## FeCo2Ni (P4mm)
SevenNet-0 (machine-learned potential) results
ΔHf: 0.01 eV atom⁻¹